First-principles data

Calculations on monoclinic iridium silicide (Ir3Si5) (P21/c) with r2SCAN+rVV10//rev-vdW-DF2 (remark: not checked against measurements) yield a formation free energy at 200 °C including harmonic vibrational contributions of -0.651 eV/atom, a formation free energy at 300 °C including harmonic vibrational contributions of -0.649 eV/atom and a formation free energy at 400 °C including harmonic vibrational contributions of -0.647 eV/atom.
Calculations on monoclinic cobalt diphosphide (P21/c) with r2SCAN+rVV10//rev-vdW-DF2 (remark: not checked against measurements) yield a ΔGf(200 °C) in the harmonic approximation, relative to solid Co and black P of -0.514 eV/atom, a ΔGf(300 °C) in the harmonic approximation, relative to solid Co and black P of -0.507 eV/atom and a ΔGf(400 °C) in the harmonic approximation, relative to solid Co and black P of -0.499 eV/atom.
Calculations on orthorhombic tungsten(II) chloride (Cmce) with rev-vdW-DF2 (remark: not checked against measurements) yield a harmonic ΔG of formation from W(s) + Cl2(g) at 200 °C and 1 bar Cl2 of -0.580 eV/atom, a harmonic ΔG of formation from W(s) + Cl2(g) at 300 °C and 1 bar Cl2 of -0.526 eV/atom and a harmonic ΔG of formation from W(s) + Cl2(g) at 400 °C and 1 bar Cl2 of -0.473 eV/atom.
With rev-vdW-DF2, we obtain for B1 zirconium monocarbide (remark: not checked against measurements) a formation free energy at 200 °C including harmonic vibrational contributions of -0.959 eV/atom, a formation free energy at 300 °C including harmonic vibrational contributions of -0.955 eV/atom and a formation free energy at 400 °C including harmonic vibrational contributions of -0.951 eV/atom.